DFT results

crystal; space group; system; method; remark; result
Fe5Ni6Ge; -; (001) film, about 10 Å thick (on the ordered crystal's own axes); GGA-PBEsol; -; "DOS within ~0.2 eV of EF 0.869 states/eV per atom; electron spin polarization in an energy window around EF -48.97 %; largest local magnetic moment (spin contribution) 2.975 μ_B"
ScZrRuCo(110) surface; F4̄3m, #216; slab thickness = 11.2 Å; r²SCAN; -; DOS within ~0.2 eV of EF 0.751 states/eV per atom
Zr₂Mo₃Si₄(010) surface; P2₁/c, #14; slab thickness = 10.1 Å; AM05; -; DOS within ~0.2 eV of EF 0.598 states/eV per atom
TiW2; I4/mmm; (110) surface, 11.1 Å film; TASK; -; DOS within ~0.2 eV of EF 0.825 states/eV per atom
Ag₆Al(101) surface; I4/mmm, #139; slab thickness = 8.7 Å; vdW-DF3-opt2; doubtful; DOS within ~0.2 eV of EF 0.316 states/eV per atom
ScCu3Ga2; P63/mmc; (10-10) surface, 10.7 Å film; r²SCAN; -; DOS within ~0.2 eV of EF 0.436 states/eV per atom
NbMn₄P₂(100) surface; P4₂/mnm, #136; slab thickness = 13.4 Å; GGA-PBEsol; doubtful; "DOS within ~0.2 eV of EF 0.866 states/eV per atom; electron spin polarization in an energy window around EF -4.91 %; largest local magnetic moment (spin contribution) 3.162 μ_B"
Y₃Sc₂(001) surface; C2/c, #15; slab thickness = 4.1 Å; LDA; -; DOS within ~0.2 eV of EF 2.615 states/eV per atom
VWMoRu; F4̄3m, #216; -; r2SCAN+SOC; -; "DOS within ~0.2 eV of EF 0.907 states/eV per atom; average Fermi velocity 3.415 10⁵ m/s"
Ni₅Si; -; thin (010)-oriented layer, t ≈ 11 Å, outermost Ni atoms replaced with Pt; r²SCAN; -; "DOS within ~0.2 eV of EF 0.814 states/eV per atom; electron spin polarization in an energy window around EF -41.80 %; largest local magnetic moment (spin contribution) 0.565 μ_B"
hcp Sn(112̄0) surface; P6₃/mmc, #194; slab thickness = 6.7 Å; GGA-PBEsol; doubtful; DOS within ~0.2 eV of EF 0.363 states/eV per atom
BaIrPtGa₂(100) surface; P4/nmm, #129; slab thickness = 4.4 Å; optB88-vdW; -; DOS within ~0.2 eV of EF 0.636 states/eV per atom
AgCu₃(100) surface; P4/nmm, #129; slab thickness = 8.2 Å; GGA-PBEsol; -; DOS within ~0.2 eV of EF 0.331 states/eV per atom
Sr₅Si₄; -; thin (010)-oriented layer, around 7 Å in thickness; GGA-PBEsol; -; DOS within ~0.2 eV of EF 0.646 states/eV per atom
BaHfAu2Ga2; P-6m2; (11-20) surface, 4.4 Å film; GGA-PBEsol; -; DOS within ~0.2 eV of EF 0.845 states/eV per atom
YPt₂GaGe(100) surface; P4/nmm, #129; slab thickness = 8.3 Å; HISS; doubtful; DOS within ~0.2 eV of EF 0.365 states/eV per atom
NiAu₂Zn₂; -; thin (001)-oriented layer, approximately 11 Å thick, indexed in the unit cell of the ordered structure; r²SCAN; -; DOS within ~0.2 eV of EF 0.428 states/eV per atom
Sr₂AlO₄(001) surface; I4/mmm, #139; slab thickness = 6.2 Å; GGA-PBEsol; -; DOS within ~0.2 eV of EF 1.085 states/eV per atom
V5Ru6Zn; Cmmm; (010) surface, 12.6 Å film; HISS; -; DOS within ~0.2 eV of EF 0.516 states/eV per atom
Fe₂CuAl₃; -; thin (110)-oriented layer, around 8 Å in thickness; HSE; -; "DOS within ~0.2 eV of EF 0.210 states/eV per atom; electron spin polarization in an energy window around EF 9.89 %; largest local magnetic moment (spin contribution) 2.862 μ_B"
K2IrBr6; Fm-3m; (111) surface, 11.7 Å film; r2SCAN+SOC; -; DOS within ~0.2 eV of EF 0.539 states/eV per atom
Pt₄Cu(101) surface; I4/m, #87; slab thickness = 9.8 Å; GGA-PBEsol; -; DOS within ~0.2 eV of EF 1.473 states/eV per atom
LiO2; Pa-3; (001) surface, 7.2 Å film; r2SCAN+D4; -; DOS within ~0.2 eV of EF 0.926 states/eV per atom
IrRhNi2Al4; R-3m; -; vdW-DF2; -; DOS within ~0.2 eV of EF 0.564 states/eV per atom